When Ca2Pt3AuSi4 (P-4m2) is calculated with r2SCAN, the reflectance (λ = 450 nm) is 45 %, the reflectance (λ = 550 nm) is 58 %, the reflectance (λ = 633 nm) is 65 % and the reflectance (λ = 650 nm) is 67 %.
When FeNi (I41/amd) is calculated with r2SCAN, the reflectance (λ = 450 nm) is 58 %, the reflectance (λ = 550 nm) is 65 %, the reflectance (λ = 633 nm) is 64 % and the reflectance (λ = 650 nm) is 63 %.
When Ca5LaIn6 (No. 65) is calculated with r2SCAN, the reflectance (λ = 450 nm) is 61 %, the reflectance (λ = 550 nm) is 58 %, the reflectance (λ = 633 nm) is 61 % and the reflectance (λ = 650 nm) is 62 %.
When Ca3In2Ga (P-3m1) is calculated with r2SCAN, the reflectance (λ = 450 nm) is 56 %, the reflectance (λ = 550 nm) is 59 %, the reflectance (λ = 633 nm) is 71 % and the reflectance (λ = 650 nm) is 70 %.
When Ir2CuGa2 (No. 127) is calculated with r2SCAN, the reflectance (λ = 450 nm) is 46 %, the reflectance (λ = 550 nm) is 59 %, the reflectance (λ = 633 nm) is 57 % and the reflectance (λ = 650 nm) is 57 %.
When Ba3Cu3Si2 (No. 166) is calculated with r2SCAN, the reflectance (λ = 450 nm) is 41 %, the reflectance (λ = 550 nm) is 43 %, the reflectance (λ = 633 nm) is 43 % and the reflectance (λ = 650 nm) is 43 %.
When Mg4Pd3In8 (No. 115) is calculated with r2SCAN, the reflectance (λ = 450 nm) is 81 %, the reflectance (λ = 550 nm) is 84 %, the reflectance (λ = 633 nm) is 86 % and the reflectance (λ = 650 nm) is 86 %.
We ran r2SCAN on Pd3Cu12Au (No. 123) and found that its reflectance (λ = 450 nm) is 57 %, its reflectance (λ = 550 nm) is 64 %, its reflectance (λ = 633 nm) is 69 % and its reflectance (λ = 650 nm) is 70 %.
When Sr2CaGa2Ge2 (No. 71) is calculated with r2SCAN, the reflectance (λ = 450 nm) is 49 %, the reflectance (λ = 550 nm) is 44 %, the reflectance (λ = 633 nm) is 41 % and the reflectance (λ = 650 nm) is 40 %.
When VMo11 (Immm) is calculated with r2SCAN, the reflectance (λ = 450 nm) is 59 %, the reflectance (λ = 550 nm) is 59 %, the reflectance (λ = 633 nm) is 61 % and the reflectance (λ = 650 nm) is 61 %.
We ran r2SCAN on SrHfPt2 (P4/mmm) and found that its reflectance (λ = 450 nm) is 38 %, its reflectance (λ = 550 nm) is 52 %, its reflectance (λ = 633 nm) is 56 % and its reflectance (λ = 650 nm) is 56 %.
We ran r2SCAN on MoIrZn (No. 99) and found that its reflectance (λ = 450 nm) is 61 %, its reflectance (λ = 550 nm) is 60 %, its reflectance (λ = 633 nm) is 58 % and its reflectance (λ = 650 nm) is 58 %.